Computed values

We ran GGA-PBEsol on HfZr3C4 [P4/mmm] (+0.5% biaxial strain in the (001) plane) and found that its near-Fermi-level density of states (DOS, window half-width ≈ 0.2 eV) is 0.148 states/eV per atom, its ΔE vs. the undeformed cell is 1.068 meV/atom and its mean biaxial stress (tension positive) is 2.757 GPa.

When AgNiPBr [R3m] is calculated with GGA-PBEsol, the near-Fermi-level density of states (DOS, window half-width ≈ 0.2 eV) is 0.625 states/eV per atom and the mean magnitude of the group velocity on the Fermi surface is 2.756 10⁵ m/s.

We ran GGA-PBEsol on Pb2HfNbO6 [P4/mmm] and found that its near-Fermi-level density of states (DOS, window half-width ≈ 0.2 eV) is 0.369 states/eV per atom.

When ZrCu [P-6m2] is calculated with GGA-PBE, the near-Fermi-level density of states (DOS, window half-width ≈ 0.2 eV) is 0.970 states/eV per atom and the mean magnitude of the group velocity on the Fermi surface is 3.376 10⁵ m/s.